Within r2SCAN+rVV10, CsInGa2I8 (R-3) is found to have a Bader volume averaged over Cs sites of 42.3 Å3, a Bader volume averaged over In sites of 32.5 Å3, a Bader volume averaged over Ga sites of 15.4 Å3 and a Bader volume averaged over I sites of 51.3 Å3.
Within DFT-r2SCAN, NbKRbF6 (P-31c, #163) is found to have a volume of 19.5 Å3/atom.
Within r2SCAN+rVV10, Sr3SbN (P63/mmc) is found to have a Sb quadrupolar coupling constant CQ (absolute value) of 94.2 MHz, a highest Sb NQR frequency of 28.3 MHz, an EFG Vzz (N) of -1.95 ×10²¹ V/m², a ηQ(N) of 0.00, a N quadrupolar coupling constant CQ (absolute value) of 0.964 MHz and a highest N NQR frequency of 0.723 MHz.
Within r2SCAN+rVV10, AsS2 (C2, #5) is found to have a bulk modulus of 21 GPa.
Within DFT-r2SCAN, Rh4Y5Ge10 (P4/mbm, #127) is found to have an Y 4d projected DOS at the Fermi level (states/eV per Y atom) of 0.42, a Rh 4d projected DOS at the Fermi level (states/eV per Rh atom) of 0.38, a Ge 4s projected DOS at the Fermi level (states/eV per Ge atom) of 0.031 and a Ge 4p projected DOS at the Fermi level (states/eV per Ge atom) of 0.24.
Within DFT-r2SCAN, Sn5Rh3Tb2 (Cmc21, #36) is found to have a D(EF) with spin-orbit interaction of 0.40 per eV per atom.
SnZnEu (Pnma, #62) was studied in DFT-r2SCAN, where its Eu 5d orbital occupancy per atom equals 1.8, its EF-referenced center of mass of the occupied Eu 5d partial DOS equals -3.04 eV, its Eu 4f orbital occupancy per atom equals 6.9, its EF-referenced center of mass of the occupied Eu 4f partial DOS equals -0.40 eV, its Zn 3d orbital occupancy per atom equals 10 and its EF-referenced center of mass of the occupied Zn 3d partial DOS equals -7.75 eV.
CdAgNaCl4 (Imma, #74) was studied in r2SCAN+rVV10, where its electron effective mass m* equals 0.36 m0.